Calculated properties

GGA-PBEsol run on tetragonal Mg2ZnO3 (space group I4/mmm), -1.2% uniaxial deformation along [110] (remark: without LO-TO splitting) finished: highest optical phonon frequency at Γ = 556 cm⁻¹
GGA-PBEsol run on orthorhombic Ba4BiAsO8 (space group Cmmm), +0.75% uniaxial deformation along [100] (remark: without LO-TO splitting) finished: highest optical phonon frequency at Γ = 644 cm⁻¹
GGA-PBEsol run on rhombohedral Ga3B2P3Sb2 (space group R3m) (remark: without LO-TO splitting) finished: highest optical phonon frequency at Γ = 679 cm⁻¹
HSE run on rhombohedral CuInAl3GaO8 (space group R3m), (0001) in-plane biaxial strain of -1.5%, no out-of-plane cell relaxation (remark: without LO-TO splitting) finished: highest optical phonon frequency at Γ = 818 cm⁻¹
HSE run on tetragonal TbRu2B2 (space group I4/mmm) (remark: without LO-TO splitting) finished: highest optical phonon frequency at Γ = 586 cm⁻¹
GGA-PBEsol run on HfCoNiSi3 (space group R3m), at 4 GPa (remark: without LO-TO splitting) finished: highest optical phonon frequency at Γ = 361 cm⁻¹
GGA-PBEsol run on orthorhombic NaAuS2 (space group Pmmm) (remark: without LO-TO splitting) finished: highest optical phonon frequency at Γ = 332 cm⁻¹
PET-OMAD-S (machine-learned potential) run on AlAgCu4 (space group F-43m) (remark: without LO-TO splitting) finished: highest optical phonon frequency at Γ = 359 cm⁻¹